Formula  System  Method  Remark  Product Si-F bond length (new bond) [Å]  Product Si-H bond length (new bond) [Å]
Si(111), with one H on each top Si atom  etch step (*Si)3SiCl + HF(g) → (*Si)2SiClF + *SiH (HF breaking the Si-Si back bond), 1.15 nm² cell  r2SCAN+rVV10  other bonds change too  1.62  1.50